DFT results

| crystal | symmetry | functional | energy relative to the I4/mcm structure [meV/atom] |
|---|---|---|---|
| NbSrO₃ | R3̄c, rhombohedral | SevenNet-0 (machine-learned potential) | 0.2 |